KRb5Au2Br4 [C2/m]; DFT-r2SCAN (remark: doubtful); electron effective mass: 0.78 m_e
CoPd4In5 [P4/mmm, #123]; DFT-PBEsol; volume: 16.6 Å³/atom
MoCu3Se4 [P-43m, #215]; DFT-HSE06; formation energy: -0.34 eV/atom
WCoPt2 [P4/mmm, #123]; DFT-PBEsol (remark: not the ground state); volume: 13.9 Å³/atom
Fr4K2ICl5 [P-3m1], at 4 GPa; DFT-HSE06; calculated smallest direct gap: 4.491 eV; hole mass (harmonic mean over directions): 1.350 m_e
Mo4V [I4/m, #87]; PET-OMat-S (machine-learned potential); formation energy: -0.08 eV/atom
TiC [Cmmm, #65]; DFT-PBEsol; lowest optical phonon at the zone centre (negative if imaginary): 156.5 cm⁻¹
Ti3Pd4 [I4/mmm, #139]; DFT-PBEsol; formation energy: -0.58 eV/atom
V5Pd [C2/m, #12]; WC; density of states within about 0.2 eV of the Fermi level: 0.941 states/eV per atom
Mg8TiSi3Se16 [Pm]; MACE-MPA-0+D3(BJ) (machine-learned potential); formation energy: -1.01 eV/atom
NiAgRu6 [P2/m, #10]; DFT-PBEsol; bulk modulus: 278 GPa
CsRbZnH4 [Cmcm, #63]; DFT-r2SCAN (remark: doubtful); hole mass (harmonic mean over directions): 1.224 m_e
Pd8CoCuIn6 [I4/mmm, #139]; DFT-r2SCAN; density of states within about 0.4 eV of the Fermi level: 0.381 states/eV per atom; spin polarisation near the Fermi level: -13.69 %; largest spin moment on one atom: 2.158 μB
C10H4Cl2N2S [P-1, #2]; B1WC; calculated smallest direct gap: 2.538 eV
Co2PtPd [P4/mmm, #123], +0.5% uniaxial strain along [001]; EAM (force field); volume: 13.0 Å³/atom
Pt2ZnSn4 [R-3m, #166]; DFT-r2SCAN; density of states within about 0.2 eV of the Fermi level: 0.343 states/eV per atom